Calculated properties

* a-InGaZnO₄ cooled at a rate of 270 × 10¹² K/s, In atom (bonded to 5 O at 2.08 to 2.38 Å), pristine structure from quench run 7: DFT-r2SCAN (remark: such values missed their lab check, which had only other elements; a learned potential made the glass) ¹¹⁵In quadrupolar coupling constant C_Q 222 MHz, EFG tensor asymmetry 0.89
* a-In–Ga–Zn–O with cation ratio In:Ga:Zn = 3:1:2, In atom (bonded to 6 O at 2.14 to 2.39 Å), pristine structure from quench run 6: DFT-r2SCAN (remark: such values missed their lab check, which had only other elements; a learned potential made the glass) ¹¹⁵In quadrupolar coupling constant C_Q 177 MHz, EFG tensor asymmetry 0.81
* a-In–Ga–Zn–O with cation ratio In:Ga:Zn = 5:1:3, In atom (bonded to 5 O at 2.05 to 2.28 Å), pristine structure from quench run 3: LAK on r²SCAN geometries (remark: such values missed their lab check, which had only other elements; a learned potential made the glass) ¹¹⁵In quadrupolar coupling constant C_Q -84 MHz
* a-In–Ga–Zn–O with cation ratio In:Ga:Zn = 3:1:1, In atom (bonded to 6 O at 2.08 to 2.31 Å), pristine structure from quench run 4: DFT-r2SCAN (remark: such values missed their lab check, which had only other elements; a learned potential made the glass) ¹¹⁵In quadrupolar coupling constant C_Q 200 MHz, EFG tensor asymmetry 0.32
* amorphous indium-zinc oxide (1:1 In:Zn), In atom (bonded to 6 O at 2.11 to 2.28 Å), pristine structure from quench run 3: DFT-r2SCAN (remark: such values missed their lab check, which had only other elements; a learned potential made the glass) ¹¹⁵In quadrupolar coupling constant C_Q 155 MHz, EFG tensor asymmetry 0.73
* amorphous In₂O₃, In atom (bonded to 6 O at 2.13 to 2.18 Å), pristine structure from quench run 1: HSE06 on r²SCAN geometries (remark: such values missed their lab check, which had only other elements; a learned potential made the glass) ¹¹⁵In quadrupolar coupling constant C_Q -119 MHz
* amorphous indium-zinc oxide (1:2 In:Zn), In atom (bonded to 7 O; to 6 O without the defect; 2.81 Å from the defect) at interstitial H (charge -1; as a hydroxyl; nearest metals Zn at 2.4 Å, Zn at 2.5 Å, In at 2.6 Å, In at 2.6 Å and In at 2.8 Å): LAK on r²SCAN geometries (remark: such values missed their lab check, which had only other elements; a learned potential made the glass; it may ionize in a larger cell; metals trap two of the electrons, and in HSE06 such forms are almost never as stable as charge +1; includes a lasting rearrangement of the glass) ¹¹⁵In quadrupolar coupling constant C_Q 162 MHz
* a-In–Ga–Zn–O with cation ratio In:Ga:Zn = 2:1:1, In atom (bonded to 5 O at 2.04 to 2.21 Å), pristine structure from quench run 4: HSE06 on r²SCAN geometries (remark: such values missed their lab check, which had only other elements; a learned potential made the glass) ¹¹⁵In quadrupolar coupling constant C_Q 256 MHz
* amorphous In-Ga-Zn oxide (In:Ga:Zn = 2:2:1), In atom (bonded to 6 O at 2.12 to 2.46 Å), defect-free, quenched sample 4: HSE06 on r²SCAN geometries (remark: such values missed their lab check, which had only other elements; a learned potential made the glass) ¹¹⁵In quadrupolar coupling constant C_Q 216 MHz
* amorphous In-Ga-Zn oxide (In:Ga:Zn = 4:1:1), In atom (bonded to 6 O; to 5 O without the defect; 2.72 Å from the defect) at an O vacancy (charge +2; the missing O was bonded to 4 In; nearest metals In at 2.2 Å, In at 2.2 Å, In at 2.7 Å, In at 3.4 Å and In at 3.7 Å): DFT-r2SCAN (remark: such values missed their lab check, which had only other elements; a learned potential made the glass; includes a lasting rearrangement of the glass; the sign means little, as η is near 1) ¹¹⁵In quadrupolar coupling constant C_Q 328 MHz, EFG tensor asymmetry 0.93
* amorphous indium-gallium oxide (1:1 In:Ga), In atom (bonded to 6 O at 2.08 to 2.31 Å), pristine structure from quench run 3: LAK on r²SCAN geometries (remark: such values missed their lab check, which had only other elements; a learned potential made the glass) ¹¹⁵In quadrupolar coupling constant C_Q -148 MHz
* a-In–Ga–Zn–O with cation ratio In:Ga:Zn = 2:1:2, In atom (bonded to 4 O at 2.02 to 2.12 Å), pristine structure from quench run 2: r²SCAN with semicore states (remark: such values missed their lab check, which had only other elements; a learned potential made the glass; the sign means little, as η is near 1) ¹¹⁵In quadrupolar coupling constant C_Q -222 MHz
* amorphous indium-gallium oxide (3:1 In:Ga), In atom (bonded to 6 O; 2.66 Å from the defect) at an O vacancy holding two H (charge +2; as one H on metal and a hydroxyl; the missing O was bonded to 1 In and 2 Ga; nearest metals In at 1.8 Å, Ga at 1.8 Å, Ga at 2.7 Å, Ga at 2.9 Å and Ga at 3.5 Å): LAK on r²SCAN geometries (remark: such values missed their lab check, which had only other elements; a learned potential made the glass) ¹¹⁵In quadrupolar coupling constant C_Q 137 MHz
* a-In–Ga–Zn–O with cation ratio In:Ga:Zn = 4:2:3, In atom (bonded to 6 O; 2.73 Å from the defect) at interstitial H (charge -1; as a hydroxyl; nearest metals Zn at 2.3 Å, Zn at 2.5 Å, Zn at 2.7 Å, In at 2.7 Å and In at 2.8 Å): DFT-r2SCAN (remark: such values missed their lab check, which had only other elements; a learned potential made the glass; it may ionize in a larger cell; metals trap two of the electrons, and in HSE06 such forms are almost never as stable as charge +1) ¹¹⁵In quadrupolar coupling constant C_Q -163 MHz, EFG tensor asymmetry 0.57
* a-In–Ga–Zn–O with cation ratio In:Ga:Zn = 1:3:2, In atom (with a share of the trapped electrons; neighbours O at 2.15, 2.22, 2.23 and 2.36 Å; nearest metal Zn at 2.52 Å; 2.73 Å from the defect) at an O vacancy holding one H (charge -1; as H on metal; the missing O was bonded to 1 In, 1 Ga and 2 Zn; nearest metals Ga at 1.5 Å, Zn at 1.9 Å, Zn at 2.6 Å, In at 2.7 Å and Ga at 3.6 Å): LAK on r²SCAN geometries (remark: such values missed their lab check, which had only other elements; a learned potential made the glass; it may ionize in a larger cell; metals trap two of the electrons, and in HSE06 such forms are almost never as stable as charge +1) ¹¹⁵In quadrupolar coupling constant C_Q -279 MHz, EFG tensor asymmetry 0.40
* amorphous indium-zinc oxide (5:1 In:Zn), In atom (bonded to 6 O; 3.17 Å from the defect) at interstitial H (charge -1; as a hydroxyl; nearest metals In at 2.6 Å, In at 2.7 Å, In at 2.8 Å, In at 2.9 Å and In at 2.9 Å): DFT-r2SCAN (remark: such values missed their lab check, which had only other elements; a learned potential made the glass; it may ionize in a larger cell; metals trap two of the electrons, and in HSE06 such forms are almost never as stable as charge +1; includes a lasting rearrangement of the glass) ¹¹⁵In quadrupolar coupling constant C_Q -239 MHz, EFG tensor asymmetry 0.44
* a-In–Ga–Zn–O with cation ratio In:Ga:Zn = 2:3:1, In atom (bonded to 5 O at 2.05 to 2.22 Å), pristine structure from quench run 2: HSE06 on r²SCAN geometries (remark: such values missed their lab check, which had only other elements; a learned potential made the glass) ¹¹⁵In quadrupolar coupling constant C_Q 237 MHz
* a-In–Ga–Zn–O with cation ratio In:Ga:Zn = 1:1:4, In atom (bonded to 5 O at 2.06 to 2.29 Å), pristine structure from quench run 1: r²SCAN with semicore states (remark: such values missed their lab check, which had only other elements; a learned potential made the glass) ¹¹⁵In quadrupolar coupling constant C_Q -231 MHz
* amorphous In-Ga oxide (In:Ga = 2:1), In atom (bonded to 5 O and 1 H; to 6 O without the defect; 2.00 Å from the defect) at an O vacancy holding one H (charge -1; as H on metal; the missing O was bonded to 3 In and 1 Ga; nearest metals In at 1.7 Å, Ga at 2.2 Å, In at 2.2 Å, Ga at 2.5 Å and Ga at 3.5 Å): HSE06 on r²SCAN geometries (remark: such values missed their lab check, which had only other elements; a learned potential made the glass; metals trap two of the electrons, and in HSE06 such forms are almost never as stable as charge +1) ¹¹⁵In quadrupolar coupling constant C_Q 275 MHz
* amorphous In-Ga-Zn oxide (In:Ga:Zn = 5:1:6), In atom (bonded to 6 O; 2.88 Å from the defect) at interstitial H (charge +1; as a hydroxyl; nearest metals Zn at 2.4 Å, Zn at 2.6 Å, In at 2.7 Å, In at 2.9 Å and Zn at 3.0 Å): HSE06 on r²SCAN geometries (remark: such values missed their lab check, which had only other elements; a learned potential made the glass) ¹¹⁵In quadrupolar coupling constant C_Q 196 MHz